DFT results

DD-r²SCAN gives a defect pair of a fluorine substitutional on oxygen and a magnesium substitutional on aluminum in theta-aluminium oxide (most stable geometry for each charge state) (remark: the supercell may bias an open shell's anisotropy; not checked against measurements) a slope of defect formation energy vs. (001) biaxial tensile strain, charge state +1, Fermi level at VBM of -147 meV/% and a strain sensitivity of the charged-state formation energy at the VBM, q = +1, uniaxial tensile stress along [100], signed per unit tensile strain of -28 meV/%.

DFT-r2SCAN gives a defect pair of a nitrogen substitutional on oxygen and a strontium substitutional on hafnium in hafnium dioxide (HfO₂) [Pca2₁, no. 29] (most stable geometry for each charge state) (remark: the supercell may bias an open shell's anisotropy; not checked against measurements) a slope of the defect formation energy versus biaxial strain in the (001) plane (tensile positive) for charge state 0 of -236 meV/% and a ∂E_form/∂ε for [100] uniaxial loading with free lateral relaxation, tensile strain positive, charge 0 of -95 meV/%.